A Si atom (in C4H13N2Si; bonded to H and 2 N, and to O of the surface) of the adsorbed product of the step SiH(NMe2)3 → SiH(NMe2)2* + NMe2* on clean wurtzite ZnO(10-10) (coverage 0.75 per nm²) was studied in PBEsol ΔSCF on r2SCAN+rVV10 geometries (remark: not checked against measurements; the product may have lower forms), where its ΔBE(Si 2p3/2) relative to Si bonded to H and 3 N in gas-phase SiH(NMe2)3 equals 0.96 eV.

A Si atom (bonded to 3 H and N, and to O of the surface) of intact adsorbed SiH3(NMe2) on bare MgO(100) surface (coverage 0.71 per nm²) was studied in r2SCAN ΔSCF on r2SCAN+rVV10 geometries (remark: not checked against measurements), where its core-level Si 2p3/2 binding-energy shift (relative to Si bonded to 3 H and N in gaseous SiH3(NMe2)) equals -1.36 eV, its initial-state part of the Si 2p3/2 shift (relative to Si bonded to 3 H and N in gaseous SiH3(NMe2)) equals -0.01 eV and its final-state (screening) part of the Si 2p3/2 shift (relative to Si bonded to 3 H and N in gaseous SiH3(NMe2)) equals -1.35 eV.

A Si atom (in Cl5Si2; bonded to 3 Cl and Si) of the adsorbed product of the step O-H* + Si2Cl6 → O-Si(SiCl3)Cl2* + HCl (SiCl3 = trichlorosilyl) on hydroxylated anatase TiO2(001), with 4.7 terminal OH per nm² (coverage 0.78 per nm²) was studied in PBEsol ΔSCF on r2SCAN+rVV10 geometries (remark: not checked against measurements; the real surface's full reconstruction is left out; the product may have lower forms), where its Si 2p3/2 binding energy shift relative to Si bonded to 3 Cl and Si in gas-phase Si2Cl6 equals -1.14 eV.

A Si atom (in C3H9Si; bonded to 3 C, and to O of the surface) of reacted SiHMe3 (split into C3H9Si (on Hf and O) and H (on Hf)) on bare monoclinic HfO2(001) (coverage 0.95 per nm²) was studied in r2SCAN ΔSCF on r2SCAN+rVV10 geometries (remark: not checked against measurements; the surface is metastable, as it has a lower form; other products may be lower), where its core-level Si 2p3/2 binding-energy shift (relative to Si bonded to H and 3 C in gaseous SiHMe3) equals 0.59 eV, its initial-state part of the Si 2p3/2 shift (relative to Si bonded to H and 3 C in gaseous SiHMe3) equals 1.68 eV and its final-state (screening) part of the Si 2p3/2 shift (relative to Si bonded to H and 3 C in gaseous SiHMe3) equals -1.09 eV.

Within PBEsol ΔSCF on r2SCAN+rVV10 geometries, a Si atom (in Cl3Si; bonded to 3 Cl, and to 2 Rh of the surface) of the adsorbed product of the step SiCl4 → SiCl3* + Cl* on pristine Rh(111) (coverage 1.01 per nm²) (remark: not checked against measurements; the product may have lower forms) is found to have a shift in Si 2p3/2 core ionisation energy (binding energy plus adsorbate-free surface work function) relative to silicon attached to 4 Cl in SiCl4 gas of -3.31 eV.

A Si atom (bonded to 4 O) of intact adsorbed Si(OMe)4 on pristine Cu(111) (coverage 1.14 per nm²) was studied in r2SCAN ΔSCF on r2SCAN+rVV10 geometries (remark: not checked against measurements; the hole is probably overscreened in this small cell), where its core-level Si 2p3/2 binding-energy shift (relative to Si bonded to 4 O in gaseous Si(OMe)4, after adding the adsorbate-free surface's work function) equals 0.12 eV and its final-state (screening) part of the Si 2p3/2 shift (relative to Si bonded to 4 O in gaseous Si(OMe)4, after adding the adsorbate-free surface's work function) equals -1.69 eV.

Within HSE06 ΔSCF on r2SCAN+rVV10 geometries, a Si atom (bonded to 2 H and 2 I, and to N of the surface) of intact adsorbed SiH2I2 on dimerized Si(100) (2×1) fully covered by NH2/H pairs, one per dimer, with the NH2 groups in line along one side of the row (coverage 0.85 per nm²) (remark: not checked against measurements; at best metastable, as a reacted form is lower) is found to have a Si 2p3/2 core-level shift (CLS) referenced to Si with 2 H and 2 I neighbors in the free SiH2I2 molecule of -2.47 eV.

A Si atom (in a molecule with no bond to the surface; bonded to O and 3 C) of intact adsorbed SiMe3(OEt) on hydroxylated α-Al2O3 (0001) facet with bridge-bonded OH at a surface concentration of 15.3/nm² (coverage 0.73 per nm²) was studied in PBEsol ΔSCF on r2SCAN+rVV10 geometries (remark: not checked against measurements), where its core-level Si 2p3/2 binding-energy shift (relative to Si bonded to O and 3 C in gaseous SiMe3(OEt)) equals -0.56 eV.